First-principles data

MoPt2Si3 (space group Pmc2_1), Mn replacing Pt (Mn_Pt) (5-fold site), 12.5% Mn substitution | r2SCAN | lattice constant a: 3.468 Å | lattice constant b: 9.196 Å | lattice constant c: 5.508 Å | mean distance from the doped site to its 5 nearest neighbours: 2.462 Å | change in volume per atom: -0.525 %
Cu2HgSnTe4 (space group I-42m), Mn replacing Sn (Mn_Sn), 1-in-4 replacement | r2SCAN | lattice constant a: 6.216 Å | lattice constant c: 12.35 Å | mean distance from the doped site to its 4 nearest neighbours: 2.682 Å | change in volume per atom: -1.531 %
AlSiCN (space group P3m1) | r2SCAN | lattice constant a: 3.089 Å | lattice constant c: 5.020 Å | density: 3.245 g/cm³ | mean distance to the nearest neighbour: 1.846 Å | mean distance from Al to its 4 nearest neighbours: 1.924 Å
TiNi7 (space group P-6m2) | r2SCAN | lattice constant a: 4.993 Å | lattice constant c: 4.062 Å
Sr2CaIn2As4 (space group P-1) | r2SCAN | lattice constant a: 4.241 Å | lattice constant b: 7.550 Å | lattice constant c: 8.363 Å
Mg2RhAu (space group P4/mmm) | r2SCAN | lattice constant a: 3.239 Å | lattice constant c: 6.073 Å
InAl4N2P3 (space group R3m), As replacing P (As_P) (site 2 of 3), 8.33% As substitution | r2SCAN | lattice constant a: 3.657 Å | lattice constant c: 44.95 Å | mean distance from the doped site to its 4 nearest neighbours: 2.362 Å | change in volume per atom: 0.592 %
TiZnBi, (001) film, about 14 Å thick ({001} on the underlying tetragonal axes) | PBEsol | lattice constant a: 4.159 Å | mean distance to the nearest neighbour: 2.777 Å | height between the outermost atoms: 11.32 Å
BaGa4O7 (space group Pmn21), Al substituting for Ga (site 1 of 2), 1 in 16 | HSE06 | lattice constant a: 13.25 Å | lattice constant b: 5.291 Å | lattice constant c: 5.049 Å | mean distance from the doped site to its 4 nearest neighbours: 1.758 Å | change in volume per atom: -0.494 %
Ta4WMo5 (space group P4/mmm) | r2SCAN | lattice constant a: 3.203 Å | lattice constant c: 16.05 Å
Mn3Rh2Pt (space group P-3m1) | PBEsol | lattice constant a: 4.271 Å | lattice constant c: 10.46 Å | density: 11.37 g/cm³ | mean distance to the nearest neighbour: 2.597 Å | shortest distance between two atoms: 2.582 Å
In3Se2S (space group C2/m), I replacing S (I_S), 1-in-6 replacement | r2SCAN+D3(BJ) | lattice constant a: 11.98 Å | lattice constant b: 4.113 Å | lattice constant c: 13.35 Å | mean distance from the doped site to its 3 nearest neighbours: 3.079 Å | change in volume per atom: -1.064 %